Simulation summary

Crystal & Symmetry & Functional & Real part of the dielectric function at 633 nm & ε″(633 nm) \\
\hline
Ag2PSe5 & P1 & r2SCAN+rVV10 & 9.5 & 4.0 \\
Ba2Ir2InSn3 & Cm & r2SCAN & -1.2 & 13 \\
Y2MgZn7 & P-4m2 & r2SCAN & -5.9 & 11 \\
CrMn₂Ge & F4̄3m & r2SCAN & 3.3 & 13 \\
Ba4N2F & R-3m & r2SCAN+rVV10 & 7.6 & 3.1 \\
CaAg4In4 & I4/m & r2SCAN & -16 & 29 \\
Sr3MgGa2 & P4/mmm & r2SCAN & -9.4 & 11 \\
BaScIn & P4/nmm & r2SCAN & 2.1 & 14 \\
WAs₂ & Cmc2₁ & r2SCAN & 13 & 19 \\
AgLa₄GeO & Cmcm & r2SCAN & -2.6 & 13 \\
PtFe₃Ti₄ & P4/mmm & r2SCAN & 0.12 & 20 \\
Ga₃CuY₃ & C2/m & r2SCAN & -2.5 & 14 \\
La2Pd3PtZn4 & P-4m2 & r2SCAN & -5.2 & 12 \\
Mg₁₂Sr & I4/mmm & r2SCAN & -26 & 14 \\
AlZn₂IrSc₄ & R3̄m & r2SCAN & 0.46 & 21 \\
Pd₂Mg₅Ba & Immm & r2SCAN & -14 & 8.0 \\